Computed values

r²SCAN predicts that SrCaSi4 [No. 119] has a density of states within about 0.4 eV of the Fermi energy of 0.269 states/eV per atom. PBEsol gives Si_Co in C15 TiCo2 [No. 227] (1 in 16) a density of states within about 0.4 eV of the Fermi energy of 1.348 states/eV per atom. vdW-DF3-opt1 predicts that BaMg6Ag3Au [No. 187] has a density of states within about 0.4 eV of the Fermi energy of 0.530 states/eV per atom. LDA predicts that N_C in TiCrC2 [No. 194] (1 in 16) has a density of states within about 0.4 eV of the Fermi energy of 0.281 states/eV per atom. HSE06 gives neutral V_Co in W2Rh3Co3 [No. 187] (24-atom cell) a density of states within about 0.4 eV of the Fermi energy of 0.371 states/eV per atom, a spin polarization ratio near the Fermi energy of -5.11 %, a net spin magnetic moment per cell of 11.43 μB and a maximum site-projected spin moment of 1.834 μB. PBEsol predicts that Ti_Co in CsCl-type CoFe (1 in 16) (remark: doubtful) has a density of states within about 0.4 eV of the Fermi energy of 0.902 states/eV per atom, a spin polarization ratio near the Fermi energy of -60.15 %, a net spin magnetic moment per cell of 66.93 μB and a maximum site-projected spin moment of 2.689 μB. r2SCAN+SOC gives H_N in molybdenum mononitride (MoN) [No. 156] (1 in 18) a density of states within about 0.4 eV of the Fermi energy of 0.484 states/eV per atom. r²SCAN predicts that Sn substituting for In in Ba3InO [R-3m] (1 in 7) has a density of states within about 0.4 eV of the Fermi energy of 0.689 states/eV per atom. r2SCAN+SOC predicts that W_Mo in MoAl12 [No. 204] (1 in 4) (remark: doubtful) has a density of states within about 0.4 eV of the Fermi energy of 0.299 states/eV per atom. PBEsol predicts that Pt3Ag2Cu2 [No. 2] has a density of states within about 0.4 eV of the Fermi energy of 0.587 states/eV per atom. HSE12s predicts that neutral V_Cu in MgTiCu4In2 [No. 123] (32-atom cell) has a density of states within about 0.4 eV of the Fermi energy of 0.306 states/eV per atom. rev-vdW-DF2 gives Pb_In (6-fold site) in Pt2In3 [No. 164] (1 in 18) a density of states within about 0.4 eV of the Fermi energy of 0.283 states/eV per atom. BEEF-vdW gives Ni_Au (14-fold site) in Mg2Au3Ag3 [No. 71] (1 in 12) a density of states within about 0.4 eV of the Fermi energy of 0.300 states/eV per atom. SOGGA predicts that Hf6PdAs2 [No. 157] has a density of states within about 0.4 eV of the Fermi energy of 0.597 states/eV per atom. HSE12s gives Sn substituting for In (next to 4 In and 8 Ti) in Ti5In3 [Cmmm] (1 in 12) a density of states within about 0.4 eV of the Fermi energy of 0.761 states/eV per atom. PBEsol predicts that Li_Pt in Cu3Au-type TiPt3 (1 in 24) has a density of states within about 0.4 eV of the Fermi energy of 0.828 states/eV per atom. PBEsol predicts that S_B in Mn2FeB2 [No. 127] (12.5% S) has a density of states within about 0.4 eV of the Fermi energy of 0.843 states/eV per atom, a spin polarization ratio near the Fermi energy of 11.66 %, a net spin magnetic moment per cell of 18.14 μB and a maximum site-projected spin moment of 1.666 μB. r²SCAN gives Dy4Ir7Ge6 [No. 229] a density of states within about 0.4 eV of the Fermi energy of 0.790 states/eV per atom, a spin polarization ratio near the Fermi energy of -57.08 % and a maximum site-projected spin moment of 4.773 μB. HSEsol predicts that neutral V_C (site 3 of 3) in Ti5Nb3C4 [No. 8] (24-atom cell) has a density of states within about 0.4 eV of the Fermi energy of 0.468 states/eV per atom. r²SCAN predicts that Sr2IrRh4Sb3 [No. 115] has a density of states within about 0.4 eV of the Fermi energy of 0.670 states/eV per atom. r²SCAN gives WMoGe4 [Cmmm] a density of states within about 0.4 eV of the Fermi energy of 0.207 states/eV per atom. r²SCAN predicts that Li_Ni in RhCoNiAl [No. 119] (1 in 8) (remark: doubtful: the cell's symmetry or starting geometry may have kept it from a lower structure) has a density of states within about 0.4 eV of the Fermi energy of 0.527 states/eV per atom, a spin polarization ratio near the Fermi energy of -44.33 %, a net spin magnetic moment per cell of 17.96 μB and a maximum site-projected spin moment of 1.636 μB. rev-vdW-DF2 predicts that Sc4IrZn3 [P4/mmm] has a density of states within about 0.4 eV of the Fermi energy of 0.657 states/eV per atom. r2SCAN+SOC gives neutral La_i in La3Pd [No. 63] (24-atom cell) a density of states within about 0.4 eV of the Fermi energy of 1.153 states/eV per atom.